Calculated properties

| Formula | System | Method | Remark | Result |
|---|---|---|---|---|
| the gas-phase reaction GeCl3(NEtMe) → GeCl3(NHMe) + C2H4 | - | r²SCAN-D4//PBE0-D3(BJ) | not checked against measurements | ΔH^‡(298 K), single step 268.5 kJ mol⁻¹ |
| gas-phase reaction Mg(tBu)2 → MgH(tBu) + Me2C=CH2 | - | ωB97M-V//PBE0-D3(BJ) | not checked against measurements | ΔH^‡(298 K), single step 136.8 kJ mol⁻¹; ΔG‡ (298 K, 1 bar), one step 133 kJ mol⁻¹; ΔG‡ (500 K, 1 bar), one step 130 kJ mol⁻¹; ΔG‡ (700 K, 1 bar), one step 127 kJ mol⁻¹ |
| gas-phase reaction Zn(OiPr)2 + H2O → Zn(OH)(OiPr) + iPrOH | - | PBE0-D3(BJ) | not checked against measurements; the saddle lies below the separated products; the reactants first form a complex; the barrier from the reactants' complex may be much higher | Δ‡H (one step, 298 K, from separated reactants) -27.0 kJ mol⁻¹; ΔS^‡ of the elementary step at 298 K and 1 bar, vs. separated reactants -158 J/(mol K) |
| the gas-phase reaction HfCpCl3 + SiH(OSiH3)3 → HfHCl3 + Si(OSiH3)3(cyclo[CHCHCHCHCH]) | second reactant: a molecular model of a hydride; surface modeled: silica | ωB97M-V//ωB97X-D3(BJ) | not checked against measurements; the saddle lies below the separated products; another of the model's groups binds in the highest saddle, which may lie too low | activation enthalpy ΔH‡ at 298 K for the singlet pathway from isolated reactants 129.9 kJ mol⁻¹ |
| gas-phase reaction AuMe3(PMe3) + NH3 → AuMe2(NH2)(PMe3) + CH4 | - | ωB97M(2)//PBE0-D3(BJ) | not checked against measurements; the barrier from the reactants' complex may be much higher | Δ‡H (one step, 298 K, from separated reactants) 173.3 kJ mol⁻¹ |
| gas-phase reaction Co(acac)3 + H2O → Co(OH)(acac)2 + Hacac | acac: acetylacetonato | r²SCAN-D4//ωB97M-V | not checked against measurements; the saddle lies below the separated products; the products need a change of spin; the barrier from the reactants' complex may be much higher | Δ‡H (one step, 298 K, from separated reactants) 109.1 kJ mol⁻¹ |
| the gas-phase reaction Hf(CH3)2Cp2 → Hf(CH2)Cp2 + CH4 | - | ωB97M(2)//PBE0-D3(BJ) | the same calculation in ωB97M-V missed its lab check on main-group barriers | ΔH‡_298 (single step) 173.6 kJ mol⁻¹ |
| gas-phase reaction ZnMe(tBu) → ZnHMe + Me2C=CH2 | - | PBE0-D3(BJ) | not checked against measurements | ΔH^‡(298 K), single step 189.0 kJ mol⁻¹; molar entropy of activation for one step at 298 K and 1 bar 10 J/(mol K) |
| the gas-phase ligand exchange TaF5 + SiH3N(CH3)2 → Ta(N(CH3)2)F4 + SiH3F | - | PW6B95-D3(BJ)//ωB97X-D3(BJ) | not checked against measurements | activation enthalpy ΔH‡ at 298 K for the singlet pathway from isolated reactants -29.6 kJ mol⁻¹ |
| gas-phase reaction AsH2Et → AsH3 + C2H4 | - | r²SCAN-D4//PBE0-D3(BJ) | not checked against measurements | ΔH^‡(298 K), single step 241.3 kJ mol⁻¹ |
| gas-phase reaction Al(N(CH3)2)I2 → AlHI2 + CH3NCH2 | - | r²SCAN-D4//PBE0-D3(BJ) | the same calculation in ωB97M-V missed its lab check on main-group barriers; the saddle lies below the separated products | ΔH‡_298 (single step) 149.2 kJ mol⁻¹ |
| gas-phase reaction Zn(NEtMe)2 → Zn(NHMe)(NEtMe) + C2H4 | - | ωB97M(2)//PBE0-D3(BJ) | not checked against measurements | ΔH^‡(298 K), single step 267.9 kJ mol⁻¹ |